First-principles data

r2SCAN+rVV10 run on unsupported (101) nanosheet comprising 8 cationic layers of orthorhombic Pca21-HfO2, bulk polarization along c, both surfaces with 3 HCl adsorbed apiece per 36 Å² cell, surface polarity assigned as cleaved (remark: not checked against measurements; the film left that phase as it relaxed, and what it became depends on the search) finished: layer-resolved ECoN, cation layer 7 from the positive (P+) polar surface = 6.3, layer-resolved ECoN, cation layer 8 from the positive (P+) polar surface = 6.3